Simulation summary

ordered Hg₀.₅Cd₀.₅ in No. 191 by DFT-r2SCAN -> magnetic moment per atom 0.00 μB/atom